Relaxed structures from a DFT study of interstitial B at the Σ3 (112)[1-10] symmetric tilt grain boundary in L12 Al3Sc

They can include metastable forms and reference structures, such as a clean host or a free molecule. Learned potentials proposed many of the starting structures, and made any amorphous part.

A bicrystal and its third vector (Al180BSc60), relaxed in r2SCAN:
241
Lattice="11.5587 7.0782 0.0072 -11.5587 7.0782 0.0096 -0.0027 0.0305 25.6315" pbc="T T T"
Sc 0 2.248 0.122
Sc 0.002 9.326 0.124
Al -7.167 4.613 0.349
Al -4.394 4.611 0.349
Al 4.394 4.61 0.354
Al 7.166 4.608 0.353
Al -1.48 4.7 0.409
Al 1.486 4.698 0.415
Al -1.483 11.775 0.425
Al 1.483 11.777 0.417
Sc -2.955 2.209 0.844
Sc 2.955 2.212 0.865
Al -5.78 9.197 0.874
Al 5.78 9.195 0.865
Sc -2.955 9.29 0.875
Sc 2.957 9.29 0.862
Al -10.17 7.021 1.82
Al -1.386 7.023 1.818
Al 1.39 7.022 1.825
Al 10.17 7.02 1.824
Al -7.184 6.943 1.856
Al -4.376 6.943 1.854
Al 4.377 6.941 1.861
Al 7.185 6.941 1.859
Al -2.898 4.568 2.731
Al 2.903 4.569 2.745
Al 2.897 11.646 2.746
Sc -5.781 4.559 2.766
Sc 0.005 4.61 2.774
Sc 5.78 4.559 2.775
Al -2.899 11.647 2.756
Sc -0.001 11.689 2.78
Al -1.423 2.216 3.398
Al 1.427 2.218 3.414
Al -1.425 9.299 3.424
Al 1.425 9.298 3.411
Al -7.222 9.278 3.482
Al -4.334 9.279 3.484
Al 4.335 9.277 3.471
Al 7.225 9.275 3.466
Sc -8.677 6.962 4.349
Al -5.781 6.962 4.341
Sc -2.883 6.964 4.344
Al 0.004 6.981 4.345
Sc 2.888 6.963 4.353
Al 5.78 6.957 4.354
Sc 8.674 6.96 4.354
Al -0.001 14.055 4.353
Al -7.23 4.603 5.218
Al -4.334 4.602 5.205
Al -1.442 4.613 5.196
Al 1.45 4.616 5.218
Al 4.335 4.607 5.23
Al 7.227 4.605 5.23
Al -1.448 11.694 5.234
Al 1.445 11.696 5.226
Al -2.881 2.241 5.968
Al 2.882 2.249 5.99
Sc 0 2.251 5.974
Sc -5.78 9.312 6.01
Al -2.883 9.329 6
Sc 0.001 9.333 5.977
Al 2.884 9.328 5.99
Sc 5.783 9.309 5.997
Al -7.234 6.95 6.848
Al -4.328 6.946 6.834
Al -1.437 6.961 6.844
Al 7.232 6.942 6.862
Al -10.122 6.961 6.867
Al 1.447 6.966 6.859
Al 4.333 6.951 6.861
Al 10.115 6.956 6.872
Al -5.778 4.585 7.724
Sc -2.882 4.581 7.695
Al 0.006 4.609 7.731
Sc 2.898 4.606 7.763
Al 5.781 4.585 7.759
Sc -2.896 11.675 7.782
Al -0.007 11.688 7.754
Sc 2.888 11.684 7.769
Al -1.43 2.232 8.467
Al 1.431 2.24 8.482
Al -7.231 9.296 8.487
Al -4.329 9.29 8.483
Al -1.438 9.321 8.491
Al 1.433 9.321 8.481
Al 4.336 9.298 8.473
Al 7.232 9.288 8.465
Sc -5.782 6.947 9.312
Al -2.898 6.922 9.292
Sc 5.785 6.947 9.346
Al 8.656 6.939 9.396
Al -8.667 6.962 9.38
Sc 0.005 6.982 9.378
Al 2.909 6.961 9.38
Sc -0.01 14.052 9.415
Al -4.355 4.61 10.325
Al -1.478 4.663 10.318
Al 1.496 4.696 10.352
Al -1.514 11.743 10.404
Al 1.48 11.772 10.384
Al 7.212 4.639 10.517
Al -7.2 4.669 10.476
Al 4.373 4.662 10.477
Sc -2.881 2.268 10.843
Sc 2.876 2.286 10.863
Sc -2.899 9.246 10.898
Al -5.79 9.316 10.916
Al 5.787 9.326 10.9
Sc 2.889 9.357 10.857
Al -0.001 2.342 10.96
Al -0.001 9.41 10.964
Al -4.479 6.841 11.795
Al -1.42 6.954 11.792
Al -10.024 7.036 11.92
Al -7.255 7.004 11.918
Al 1.571 7.042 11.919
Al 4.36 6.992 11.926
Al 7.206 6.994 11.931
Al 9.995 7.031 11.93
Sc 0.039 4.807 12.917
Sc -0.02 11.903 12.945
B -2.975 7.696 13.042
Al -1.496 2.412 13.221
Al 1.489 2.384 13.238
Al -7.143 9.549 13.183
Al -4.365 9.538 13.213
Al 1.488 9.461 13.231
Al 4.404 9.586 13.166
Al 7.177 9.604 13.165
Al -1.543 9.466 13.278
Sc -2.95 5.004 13.622
Sc 2.967 4.885 13.688
Al -5.781 5.01 13.705
Al 5.784 5.015 13.7
Sc -2.966 11.991 13.724
Sc 2.941 11.969 13.693
Al 1.337 7.155 14.63
Al -10.18 7.164 14.661
Al -1.459 7.226 14.686
Al 10.164 7.176 14.65
Al -7.169 7.256 14.695
Al -4.338 7.302 14.748
Al 4.37 7.262 14.682
Al 7.186 7.276 14.683
Sc -0.005 2.515 15.598
Al -2.901 2.589 15.556
Al 2.9 2.556 15.569
Sc -0.004 9.593 15.608
Al 2.898 9.638 15.566
Sc -5.78 9.657 15.626
Al -2.907 9.65 15.641
Sc 5.782 9.655 15.598
Al -1.433 4.937 16.21
Al 1.421 4.905 16.237
Al -7.22 4.935 16.293
Al 4.328 4.935 16.302
Al 7.219 4.94 16.314
Al -4.323 4.951 16.284
Al -1.428 11.991 16.268
Al 1.425 11.985 16.252
Al -0.004 0.154 17.18
Sc -8.674 7.25 17.192
Al -0.009 7.249 17.207
Al -5.783 7.272 17.226
Sc 2.87 7.252 17.172
Al 5.773 7.26 17.178
Sc 8.67 7.258 17.182
Sc -2.888 7.265 17.269
Al -1.451 2.519 18.038
Al 1.44 2.517 18.046
Al -7.234 9.612 18.074
Al -4.346 9.619 18.093
Al -1.442 9.607 18.081
Al 1.447 9.601 18.052
Al 4.331 9.609 18.052
Al 7.224 9.613 18.053
Sc -5.778 4.908 18.821
Al -2.886 4.885 18.819
Sc -0.01 4.884 18.798
Al 2.874 4.889 18.815
Sc 5.769 4.912 18.834
Al -2.886 11.973 18.834
Sc 0.002 11.965 18.815
Al 2.884 11.966 18.819
Al -10.119 7.256 19.707
Al -7.237 7.269 19.705
Al -4.334 7.27 19.724
Al -1.443 7.255 19.732
Al 1.436 7.257 19.699
Al 4.319 7.27 19.685
Al 7.227 7.27 19.688
Al 10.113 7.256 19.698
Sc -2.897 2.534 20.587
Al -0.006 2.525 20.573
Sc 2.882 2.537 20.595
Al -5.788 9.631 20.597
Sc -2.897 9.614 20.619
Al -0.002 9.603 20.582
Sc 2.893 9.615 20.594
Al 5.776 9.631 20.58
Al -7.231 4.924 21.294
Al -4.336 4.923 21.298
Al -1.437 4.898 21.302
Al 1.427 4.902 21.303
Al 4.323 4.926 21.298
Al 7.222 4.927 21.301
Al -1.436 11.979 21.318
Al 1.432 11.977 21.309
Sc -0.002 0.162 22.235
Sc -0.004 7.24 22.242
Al -8.66 7.267 22.223
Sc -5.786 7.273 22.185
Al -2.908 7.265 22.235
Al 2.897 7.267 22.211
Sc 5.773 7.273 22.166
Al 8.652 7.265 22.209
Al -1.5 2.444 23.194
Al 1.49 2.447 23.203
Al -1.499 9.526 23.218
Al 1.493 9.526 23.203
Al -7.206 9.56 23.325
Al -4.365 9.559 23.338
Al 4.356 9.559 23.311
Al 7.195 9.556 23.31
Al -5.784 4.895 23.715
Sc -2.888 4.862 23.675
Sc 2.878 4.867 23.676
Al 5.773 4.899 23.718
Sc -2.888 11.945 23.686
Sc 2.881 11.946 23.679
Al -0.004 4.794 23.776
Al -0.003 11.875 23.777
Al 1.557 7.187 24.74
Al 4.345 7.232 24.74
Al 7.205 7.231 24.739
Al 9.994 7.185 24.739
Al -10.003 7.187 24.751
Al -7.215 7.235 24.753
Al -4.354 7.231 24.755
Al -1.566 7.188 24.753
